Simulation summary

Q: What does DFT-PBEsol give for AsLa2O8P in I-4, no. 82 (+1% uniaxial strain along [100])?
A: The average volume per atom is 13 Å³/atom.